Computed values

## EuZrS3 in Pnma
r²SCAN results
E_form: -2.10 eV atom⁻¹

## GdBe2Si2 (gadolinium beryllium silicide) in No. 139
r²SCAN results
magnetic moment: 0.00 Bohr magnetons per atom